Calculated properties

We ran DFT-HSE06 on antimony incorporated on the yttrium sublattice in bixbyite yttria (charge +1, spin 1/2, on the Y site with 6 O at a mean 2.28 Å, about C3 symmetry, nucleus: O with 1 Sb at 2.12 Å and 3 Y at 2.32 to 2.40 Å, 2.12 Å from the atom with the most spin, mean of 3 alike) (remark: this charge is never the stable one) and found that its ¹⁷O HFC principal value Aii (lowest in magnitude) is -39.5 MHz, its ¹⁷O HFC principal value Aii (second largest in magnitude) is -39.7 MHz, its ¹⁷O principal hyperfine coupling constant (largest in magnitude) is -77.6 MHz and its core contribution to the ¹⁷O Fermi contact term is 9.65 MHz.

We ran RPBE//rev-vdW-DF2 on adsorbed Ru(acac)2(CO)2 → adsorbed Ru(CH3C(O)CHC(CH2)O)(acac)(CO)2 + adsorbed H on Ru(0001) pre-covered by NH at 5.7 nm⁻² (1.59 nm² cell, acac: acetylacetonate) and found that its ΔETS relative to the clean surface (gas-phase reference for both) is 0.90 eV.

We ran r2SCAN molecular dynamics on the recoil ejection of Hf from the surface of hydroxylated monoclinic HfO2(-111), with 2.3 terminal OH, 2.3 bridging OH and 2.3 H2O per nm² (kick along the outward normal to the Hf atom, which has 6 Hf-O bonds to the surface and lies 2.31 Å below the highest atom, 1.31 nm² cell at 0 K) (remark: not checked against measurements; may be off, as the trajectory didn't conserve energy well; it passes close to another atom; a weaker kick sends it skimming sideways, and might free it in the end) and found that its threshold energy for recoil ejection of Hf in the form of HfO(OH)2 is 20.3 eV.

When an O atom (neighbours Ga at 1.83 Å (which has 4 O), Zn at 1.92 Å (3 O), Zn at 2.04 Å (4 O)) in underdense amorphous InGaZnO4 of density 5.24 g/cm³ (defect-free, melt-quenched sample 6, broadened by 1 eV, energy scale aligned to the experimental peak of ZnO) is calculated with LAK with a full core hole on r2SCAN geometries (remark: such values missed their lab check; a learned potential made the glass), the O K-edge absorption onset at a cross section of 0.25 Mb is 531.85 eV, the absorption-weighted mean photon energy ⟨E⟩ at the O K edge from 528 to 548 eV is 538.65 eV, the position of the 1st of 2 absorption peaks at the O K edge is 533.7 eV and the O K-edge absorption peak energy (2nd of 2 peaks) is 542.3 eV.

When the complex formed by sodium incorporated on the magnesium sublattice and boron incorporated on the magnesium sublattice in magnesium oxide (space group Fm-3m, cubic) (charge -1, spin 1/2, about Cs symmetry, nucleus: O with 1 B at 1.52 Å, 4 Mg at 2.08 to 2.44 Å and 1 Na at 2.19 Å, 1.52 Å from the atom with the most spin, mean of 2 alike) is calculated with DD-PBE0 on HSE06 geometries, the Fermi contact hyperfine coupling a_iso of ¹⁷O is -58.9 MHz, the ¹⁷O anisotropic hfi parameter (A∥ − a)/2 is -6.30 MHz, the quadrupolar coupling constant χ of oxygen-17 is -4.90 MHz and the Voronoi spin population of the atom is 0.044 electrons.

We ran DFT-r2SCAN on an O atom (bonded to 2 In and 1 Ga; 3.01 Å from the defect) at an O vacancy (charge 0; the missing O was bonded to 3 In and 1 Ga; nearest metals Ga at 1.6 Å, In at 2.0 Å, In at 2.6 Å, In at 2.6 Å and In at 3.6 Å) in a-InGaZnO (In:Ga:Zn = 3:2:1) (remark: not checked against measurements; a learned potential made the glass; with the core hole its sign may differ) and found that its initial-state chemical shift of the O 1s binding energy from its mean in the defect-free film is 0.23 eV and its O 1s binding energy shift in the initial-state approximation, relative to the same atom without the defect is 0.03 eV.

When As on In's site in zinc-blende InP (space group F-43m) (charge +1, spin 1/2, about Td symmetry, nucleus: In with 4 P at 2.55 to 2.56 Å, 4.93 Å from the atom with the most spin, mean of 6 alike) is calculated with DD-PBE0 on HSE06 geometries (remark: the isotropic part lacks core polarization), the indium-115 isotropic HFC constant is 4.58 MHz and the anisotropic ¹¹⁵In hyperfine interaction constant b (A∥ = a + 2b) is 0.13 MHz.

We ran DFT-r2SCAN on a Ga atom (neighbours O at 1.86, 1.86 and 1.88 Å; H at 1.56 Å; nearest metal Ga at 3.04 Å; 1.56 Å from the defect) at an O vacancy with one H 2.8 Å away (charge -1; as H on metal; the missing O was bonded to 2 In and 2 Ga; the metals nearest to the vacant site are In at 1.8 Å, Ga at 1.9 Å, In at 2.2 Å, Ga at 2.5 Å and Ga at 3.6 Å) in a-In-Ga-O (cation ratio In:Ga = 2:1) (remark: not checked against measurements; a learned potential made the glass; metals trap two of the electrons, and in HSE06 such forms are almost never as stable as charge +1; includes a lasting rearrangement of the glass; without the cell's charged background, about 0.2 eV higher per unit of positive charge; with the core hole its sign may differ) and found that its initial-state chemical shift of the Ga 1s binding energy from its mean in the defect-free film is -0.24 eV and its Ga 1s binding energy shift in the initial-state approximation, relative to the same atom without the defect is -0.30 eV.

When SiH2Cl2* → SiHCl2* + H* over Si-terminated TaSi2(10-12) in the presence of 7.9 CH3O per nm² (lateral cell area: 1.53 nm²) is calculated with optB88-vdW//rev-vdW-DF2 (remark: the same calculation in rev-vdW-DF2 missed its lab check on clean surfaces' barriers; the layer has a lower arrangement that the search missed; the surface itself rearranges; counts from the reactant's rearranged layer; the top may be too high, as its layer is in a higher form than the reactant's; the search may have missed a lower arrangement of the layer; may include a further rebuilding of the surface; the barrier may be too low, as DFT didn't follow the whole path), the Ea,app (from the gas-phase reactant) is 0.30 eV.

We ran RPBE ΔSCF on r2SCAN+rVV10 geometries on an Al atom (bonded to O and 2 C, and to 2 Ni of the surface) of intact adsorbed AlMe2(OiPr) on NiSi(010) (clean surface, Pnma indexing, b = shortest axis) (coverage = 0.44/nm2) (remark: not checked against measurements; the thin slab distorts; the surface is metastable, as it has a lower form; at best metastable, as a reacted form is lower) and found that its core-level Al 2p3/2 binding-energy shift (relative to Al bonded to O and 2 C in gaseous AlMe2(OiPr), after adding the adsorbate-free surface's work function) is -1.66 eV.

When monoclinic P21/c Hf0.5Zr0.5O2 (001) sandwiched between O-terminated RuO2(100) electrodes under short-circuit conditions (8 cation planes thick, ordered alloy, clamped to the polar phase's lattice, twofold axis a along the polar phase's long axis, rutile RuO2 strained to fit the film, abrupt single-domain model, at the wider of its two interfaces) is calculated with r2SCAN+rVV10 (remark: not checked against measurements; the film reconstructed here), the number of contacts from film Hf to electrode O, normalized by interface area is 5.0 per nm², the minimum d(Hf–O) across the interface (film Hf, electrode O) is 2.10 Å, the interatomic distance averaged over Hf(film)···O(electrode) contacts is 2.17 Å, the number of contacts from film Hf to electrode Ru, normalized by interface area is 7.6 per nm², the minimum d(Hf–Ru) across the interface (film Hf, electrode Ru) is 2.79 Å and the interatomic distance averaged over Hf(film)···Ru(electrode) contacts is 3.34 Å.

When gaseous W(OH)F5 is calculated with ωB97X-D3(BJ), the μ_tot is 3.61 D.

We ran HSE06 on r2SCAN+rVV10 geometries on polar Pca2₁ ZrO2 containing Zn on 3.12% of cation sites together with compensating O-site vacancies on 1.56% of O sites ((111) epitaxial film, biaxial strain of -2%, alloy modelled by one Zr31ZnO63 SQS, spatially uniform switching via a tetragonal structure) and found that its calculated bandgap (at the transition state) is 5.15 eV.

When an O vacancy near the interface of SiO2 on Si(001) (model 3) (0.9 Å into the Si from interface 1, total charge 0, reaction: Si-Si + H2O → Si-OH + H-Si) is calculated with r2SCAN+rVV10 + transition-state theory with a kT/h prefactor (remark: one path at one site in one model; the bonds that change differ from those named; not checked against measurements), the log10(k_reverse [s⁻¹]) at 125 °C, incl. ZPE is -5.6 and the log10(k_reverse [s⁻¹]) at 400 °C, incl. ZPE is 2.2.

We ran DD-RSH-CAM on cadmium incorporated on the yttrium sublattice in trigonal yttrium oxyfluoride (remark: a charge may not be stable; the carriers may be the host's own; a further charge may be stable; this method missed its lab check) and found that its minimum stable charge state is -5 e.

We ran harmonic transition-state theory on r2SCAN+rVV10//rev-vdW-DF2 on SiF(CH3)3(a) → Si(CH3)3(a) + F(a) on the Pt(111) facet (remark: the same calculation in rev-vdW-DF2 missed its lab check on barriers) and found that its log10(kf/s⁻¹) at 200 °C is -1.9, its log10(kf/s⁻¹) at 300 °C is 0.6, its log10(kf/s⁻¹) at 400 °C is 2.3, its lg(k_rev/s⁻¹) at 300 °C, site-normalised, unit coverages is 9.3 and its base-10 logarithm of the reactive sticking coefficient at 300 °C is -9.6.